Computed values

crystal & space group & functional & frequency of the lowest Γ-point optical mode (negative values denote imaginary frequencies) [cm-1] \\
\hline
Ti$_{8}$N$_{3}$O$_{2}$ & C2/m & MACE-MPA-0 (machine-learned potential) & 137.8 \\